Compound; Case; Method; Remark; Enthalpy change from reactants to products at 298 K [kJ mol⁻¹]
gas-phase ligand exchange Ir(hfac)(CO)2 + BH3 → IrH(CO)2 + BH2OC(CF3)(CHC(CF3)(O)); hfac: hexafluoroacetylacetonate; r2SCAN-D4//ωB97X-D3(BJ); not checked against measurements; 33.7
gas-phase insertion pathway from SiCl4 + SiHCl to SiHCl2SiCl3; -; PBE0-D3(BJ)//ωB97X-D3(BJ); -; -208.1
metathesis reaction BBr3 + Al(CH3)2Cl → BBr2Cl + Al(CH3)2Br in the gas phase; -; PW6B95-D3(BJ)//ωB97X-D3(BJ); not checked against measurements; -10.1
the gas-phase abstraction Sc(N(CH3)2)3 + NH2 → Sc(CH3NCH2)(N(CH3)2)2 + NH3; -; PW6B95-D3(BJ)//ωB97X-D3(BJ); the same calculation in ωB97M-V missed its lab check on transition metals' reaction enthalpies; -113.0